Simulation summary

Ag₅In₃ in #156, neutral missing silver atom (site 2 of 5), supercell of 32 atoms, under silver-rich conditions; r²SCAN+rVV10 (remark: doubtful); formation enthalpy 0.8 eV
VWMoMn in #216, neutral missing molybdenum atom, 32 atoms per supercell, pure elements as reference; DFT (LDA) (remark: doubtful: it includes the strain energy of another functional's geometry); formation enthalpy 2.7 eV